Formula  Case  Functional  In 5p share of the extra electron's orbital in the fragmented anion [%]  Root-mean-square radius of the extra electron's orbital in the fragmented anion [Å]
gaseous In(NH3)  name: ammineindium  ωB97M-V//ωB97X-D3(BJ)  99  2.7